With r2SCAN, we obtain for BiLiRb2F6 (#225) an electron occupation of the 4p subshell per rubidium atom of 6.0, a normalized first moment of the occupied Rb 4p projected density of states about the VBM of -8.67 eV, an electron occupation of the 6s subshell per bismuth atom of 1.8, a normalized first moment of the occupied Bi 6s projected density of states about the VBM of -7.28 eV, an electron occupation of the 6p subshell per bismuth atom of 1.0 and a normalized first moment of the occupied Bi 6p projected density of states about the VBM of -4.14 eV.